First-principles data

MnRhSbO6 (C2/c)
functional: r²SCAN+U
calculated full band gap of the gapped spin channel: 2.48 eV

SrRh₂O₄ (I4₁)
functional: r2SCAN meta-GGA
calculated full band gap of the gapped spin channel: 0.25 eV

LaCu₂F₈ (C2)
functional: r2SCAN meta-GGA
calculated full band gap of the gapped spin channel: 5.51 eV